According to GGA-PBEsol, ZnPd6La2 (P-3m1, trigonal) has a C33 of 155.1 GPa, a C44 of 24.57 GPa, a ν_H of 0.372, a longitudinal sound velocity v_l (polycrystalline) of 4.131 km s⁻¹, an aggregate shear-wave velocity V_S of 1.863 km s⁻¹ and a θ_D from elastic constants of 237.1 K.
According to GGA-PBEsol, Ta3Si2 (P4/mbm, tetragonal) has a C33 of 314.4 GPa, a C44 of 148.5 GPa, a maximum zone-centre vibrational frequency of the computational cell of 475.9 1/cm, a ν_H of 0.271, a longitudinal sound velocity v_l (polycrystalline) of 5.477 km s⁻¹ and an aggregate shear-wave velocity V_S of 3.072 km s⁻¹.
At the r²SCAN level, In2La4O (I4/mmm, tetragonal) shows a C33 of 74.28 GPa, a C44 of 18.65 GPa, a ν_H of 0.299, a longitudinal sound velocity v_l (polycrystalline) of 3.803 km s⁻¹, an aggregate shear-wave velocity V_S of 2.038 km s⁻¹ and a θ_D from elastic constants of 217.3 K.
According to GGA-PBEsol, BiSr4P2 (I-42d, tetragonal) has a C33 of 87.51 GPa, a C44 of 12.85 GPa and a ν_H of 0.319.
At the GGA-PBEsol level, SnCd4S4Se (R3m, rhombohedral) shows a C33 of 114.0 GPa, a C44 of 35.96 GPa, a ν_H of 0.318, a longitudinal sound velocity v_l (polycrystalline) of 4.385 km s⁻¹, an aggregate shear-wave velocity V_S of 2.266 km s⁻¹ and a θ_D from elastic constants of 274.3 K.
At the r²SCAN+D3(BJ) level, YHI2 (R3m, rhombohedral) shows a C33 of 30.04 GPa, a C44 of 6.65 GPa and a ν_H of 0.242.
According to GGA-PBEsol, Ga3Pt2Sc3 (P-62m, hexagonal) has a C33 of 132.6 GPa, a C44 of 72.48 GPa, a ν_H of 0.321, a longitudinal sound velocity v_l (polycrystalline) of 4.428 km s⁻¹, an aggregate shear-wave velocity V_S of 2.273 km s⁻¹ and a θ_D from elastic constants of 290.2 K.
According to GGA-PBEsol, Pt2YMg (P4/mmm, tetragonal) has a C33 of 186.9 GPa, a C44 of 45.68 GPa, a ν_H of 0.350, a longitudinal sound velocity v_l (polycrystalline) of 3.981 km s⁻¹, an aggregate shear-wave velocity V_S of 1.910 km s⁻¹ and a θ_D from elastic constants of 243.3 K.
According to GGA-PBEsol, TaNa2CsSe4 (I-42m, tetragonal) has a C33 of 24.50 GPa, a C44 of 4.61 GPa, a maximum zone-centre vibrational frequency of the computational cell of 272.5 1/cm, a ν_H of 0.347, a longitudinal sound velocity v_l (polycrystalline) of 2.535 km s⁻¹ and an aggregate shear-wave velocity V_S of 1.226 km s⁻¹.
At the GGA-PBEsol level, Hf6NiGa2 (P-62m) shows a C33 of 200.2 GPa, a C44 of 75.11 GPa and a ν_H of 0.282.
According to HSE, GaZr4Si (I422, tetragonal) has a C33 of 240.9 GPa, a C44 of 99.88 GPa, a ν_H of 0.223, a longitudinal sound velocity v_l (polycrystalline) of 5.995 km s⁻¹, an aggregate shear-wave velocity V_S of 3.582 km s⁻¹ and a θ_D from elastic constants of 436.0 K.
According to HISS, Li2TlI3 (P-4m2) has a C33 of 28.36 GPa, a C44 of 5.30 GPa, a ν_H of 0.348, a longitudinal sound velocity v_l (polycrystalline) of 2.282 km s⁻¹, an aggregate shear-wave velocity V_S of 1.102 km s⁻¹ and a θ_D from elastic constants of 113.4 K.
According to HISS, Al4GaAg3Ba2 (P-4m2, tetragonal) has a C33 of 69.12 GPa, a C44 of 29.75 GPa and a ν_H of 0.306.
At the GGA-PBEsol level, Nb8Mo (I4/mmm) shows a C33 of 274.2 GPa, a C44 of 10.41 GPa, a ν_H of 0.438, a longitudinal sound velocity v_l (polycrystalline) of 4.976 km s⁻¹, an aggregate shear-wave velocity V_S of 1.650 km s⁻¹ and a θ_D from elastic constants of 216.4 K.
At the GGA-PBEsol level, In3Ga2N5 (R3m) shows a C33 of 301.6 GPa, a C44 of 54.26 GPa, a ν_H of 0.312 and an empirically estimated Vickers hardness of 9.715 GPa.
According to GGA-PBEsol, Sn3Pd2IrLa3 (P-62m, hexagonal) has a C33 of 166.6 GPa, a C44 of 52.92 GPa, a ν_H of 0.299, a longitudinal sound velocity v_l (polycrystalline) of 4.156 km s⁻¹, an aggregate shear-wave velocity V_S of 2.227 km s⁻¹ and a θ_D from elastic constants of 260.7 K.
According to GGA-PBEsol, Ni2AuInSb (P3m1) has a C33 of 205.8 GPa, a C44 of 46.22 GPa, a ν_H of 0.346, a longitudinal sound velocity v_l (polycrystalline) of 4.181 km s⁻¹, an aggregate shear-wave velocity V_S of 2.027 km s⁻¹ and a θ_D from elastic constants of 265.3 K.
According to rVV10, Sc3CF3 (R-3, rhombohedral) has a C33 of 54.99 GPa, a C44 of 52.73 GPa and a ν_H of 0.248.
At the GGA-PBEsol level, PtLaGe3 (I4mm, tetragonal) shows a C33 of 156.1 GPa, a C44 of 44.20 GPa, a ν_H of 0.327, a longitudinal sound velocity v_l (polycrystalline) of 4.207 km s⁻¹, an aggregate shear-wave velocity V_S of 2.135 km s⁻¹ and a θ_D from elastic constants of 263.0 K.
At the GGA-PBEsol level, ZnCaSr4 (P4/mmm, tetragonal) shows a C33 of 24.52 GPa, a C44 of 12.37 GPa, a ν_H of 0.239, a longitudinal sound velocity v_l (polycrystalline) of 3.173 km s⁻¹, an aggregate shear-wave velocity V_S of 1.858 km s⁻¹ and a θ_D from elastic constants of 177.0 K.
According to GGA-PBEsol, ScAuAg (P4/mmm) has a C33 of 223.7 GPa, a C44 of 58.26 GPa and a ν_H of 0.320.
At the GGA-PBEsol level, Ca2ZnNBi (P4/mmm, tetragonal) shows a C33 of 123.3 GPa, a C44 of 58.34 GPa, a ν_H of 0.226, a longitudinal sound velocity v_l (polycrystalline) of 4.553 km s⁻¹, an aggregate shear-wave velocity V_S of 2.709 km s⁻¹ and a θ_D from elastic constants of 328.3 K.
According to r²SCAN, Pt5Ag4 (I4/mmm, tetragonal) has a C33 of 228.2 GPa, a C44 of 68.57 GPa, a ν_H of 0.369, a longitudinal sound velocity v_l (polycrystalline) of 3.906 km s⁻¹, an aggregate shear-wave velocity V_S of 1.781 km s⁻¹ and a θ_D from elastic constants of 237.0 K.
According to r²SCAN, SnRh2Sc (P4/mmm, tetragonal) has a C33 of 219.1 GPa, a C44 of 63.58 GPa, a ν_H of 0.337, a longitudinal sound velocity v_l (polycrystalline) of 5.173 km s⁻¹, an aggregate shear-wave velocity V_S of 2.564 km s⁻¹ and a θ_D from elastic constants of 336.6 K.